Simulation summary

With r²SCAN, we obtain for Eu/InP(100) an areal energy density of the interface of -3.28 J/m².
With r2SCAN+rVV10, we obtain for P63mc MgTe(10-10) on Pmn21 Cu3AsS4(010) a work of separation of 0.443 J/m², a shortest film–substrate distance of 2.44 angstrom and an interface dipole of -0.0107 eV.
Calculations on Be2F11H4Lu2N (P6_3, No. 173) with HSE yield a calculated smallest direct gap of 8.53 eV.
With r2SCAN+rVV10 with HSE06 band edges, we obtain for ZnS(100) (F-43m) covered by NbSb2(001) (C2/m), fit 2 (remark: this method failed a lab check: a barrier's change between two metals on one substrate) an n-type barrier height of 1.88 eV and a p-type barrier height of 1.53 eV.
With r2SCAN+rVV10, we obtain for BiVO4(010) (Pbcn) covered by SrO(100) (Fm-3m) a work of separation of 0.657 J/m², a shortest film–substrate distance of 2.62 angstrom and an interface dipole of -0.953 eV.
Calculations on YPO4(100) (I4_1/amd) grown on YVO4(100) (I4_1/amd) with r2SCAN+rVV10 with HSE06 band edges yield a valence band offset Ev(film) − Ev(substrate) of 0.0132 eV and a conduction band offset Ec(film) − Ec(substrate) of 3.43 eV.
Calculations on Pm-3m Ca3BiN(110) on F-43m AlAs(110) with r2SCAN+rVV10 yield a work of separation of 0.635 J/m², a shortest film–substrate distance of 2.89 angstrom and an interface dipole of -1.94 eV.
With HSE06+SOC, we obtain for an In0.5625Al0.25Ga0.1875As/Al0.0625Ga0.9375As0.0625Sb0.9375 heterostructure, strained to InP (001) a conduction band offset Ec(second layer) − Ec(first layer) of 0.634 eV, a valence band offset Ev(first layer) − Ev(second layer) of -0.903 eV, a calculated energy gap of the first layer of 0.981 eV and a calculated energy gap of the second layer of 0.713 eV.
Calculations on Ta2O5(100) (C2/c) covered by AlSb(110) (F-43m) with r2SCAN+rVV10 yield a work of separation of 0.575 J/m², a shortest film–substrate distance of 1.81 angstrom and an interface dipole of 0.219 eV.
Calculations on F-43m GaAs(110) on I4/mmm Bi2O2Te(103) with r2SCAN+rVV10 with HSE06 band edges yield a valence band offset Ev(film) − Ev(substrate) of -0.0320 eV and a conduction band offset Ec(film) − Ec(substrate) of 1.07 eV.
Calculations on RhF3(10-14) (R-3c) covered by CuBr(110) (F-43m) with r2SCAN+rVV10 yield a work of separation of 1.19 J/m², a shortest film–substrate distance of 1.89 angstrom and an interface dipole of -2.17 eV.
Calculations on P63/mmc Zr2N2S(0001) on R-3m RbTbS2(0001) with r2SCAN+rVV10 with HSE06 band edges (remark: 4f levels left out) yield a valence band offset Ev(film) − Ev(substrate) of -1.20 eV and a conduction band offset Ec(film) − Ec(substrate) of -2.89 eV.
Calculations on AlN(0001)A (P6_3mc) covered by TiSe2(0001) (P-3m1) with r2SCAN+rVV10 with HSE06 band edges (remark: this method failed a lab check: a barrier's change between two metals on one substrate) yield an n-type barrier height of 1.40 eV and a p-type barrier height of 4.24 eV.
Calculations on Sr2CdSiF2 (P63/mmc) with r²SCAN yield a net magnetic moment μ of 0.00 μ_B/atom.
Calculations on Sb2S3(100) (Pnma) covered by BiOCl(001) (P4/nmm) with r2SCAN+rVV10 yield a work of separation of 0.224 J/m², a shortest film–substrate distance of 3.36 angstrom and an interface dipole of -0.0808 eV.
With r2SCAN+rVV10, we obtain for SiO2(001) (P4_32_12) covered by ZnS(100) (F-43m) a shortest film–substrate distance of 2.01 angstrom.
Calculations on KF(100) (Fm-3m) grown on InN(11-20) (P6_3mc) with r2SCAN+rVV10 with HSE06 band edges yield a valence band offset Ev(film) − Ev(substrate) of -4.00 eV and a conduction band offset Ec(film) − Ec(substrate) of 3.71 eV.
Calculations on P-3m1 MgI2(0001) on R-3 ZnGeO3(0001) with r2SCAN+rVV10 with HSE06 band edges yield a valence band offset Ev(film) − Ev(substrate) of 0.441 eV and a conduction band offset Ec(film) − Ec(substrate) of 0.116 eV.
With r2SCAN+rVV10, we obtain for BN(110) (F-43m) covered by GaAs(110) (F-43m), fit 2 a work of separation of 0.147 J/m², a shortest film–substrate distance of 2.15 angstrom and an interface dipole of -0.0224 eV.
With r2SCAN+rVV10, we obtain for CdTe(111)B (F-43m) covered by Li2O(111) (Fm-3m) a work of separation of 0.589 J/m², a shortest film–substrate distance of 2.13 angstrom and an interface dipole of -1.05 eV.
With r2SCAN+rVV10, we obtain for bilayer GeP a work of separation of 0.284 J/m², a shear stiffness of 32.5 GPa/nm and a vertical gap between the layers' outermost atomic centres of 1.83 angstrom.
With r2SCAN+rVV10, we obtain for Al2O3(100) (C2/m) covered by CaS(100) (Fm-3m) a work of separation of 0.366 J/m², a shortest film–substrate distance of 2.94 angstrom and an interface dipole of 0.292 eV.
With r2SCAN+rVV10 with HSE06 band edges, we obtain for KF(100) (Fm-3m) grown on Ca2Ga2O5(110) (Ima2) a valence band offset Ev(film) − Ev(substrate) of -2.92 eV and a conduction band offset Ec(film) − Ec(substrate) of 1.48 eV.
With r2SCAN+rVV10, we obtain for NaYS2(10-14) (R-3m) covered by BiOCl(001) (P4/nmm) a work of separation of 0.610 J/m², a shortest film–substrate distance of 2.72 angstrom and an interface dipole of 0.249 eV.